r²SCAN+rVV10 gives Sr2BiGaSe5 in Cmc21 a bulk modulus of 45 GPa.